Calculated properties

- Mg3ZnS4 in P-43m: optB88-vdW energy of mixing ΔE_mix (reference states: ZnS and MgS, both in space group F-43m) 8.060 meV per atom
- MgZnS2 (magnesium zinc sulfide) in P-4m2: LDA (remark: doubtful: it includes the strain energy of another functional's geometry) energy of mixing ΔE_mix (reference states: ZnS and MgS, both in space group F-43m) 16.67 meV per atom